Calculated properties

Compound & Space group & Case & Method & Mean density of states in a window of roughly ±0.2 eV centred on E$_F$ [states/eV per atom] \\
\hline
Au$_5$Zn$_3$ & P4/mmm & at a pressure of 10 GPa & optPBE-vdW & 0.241 \\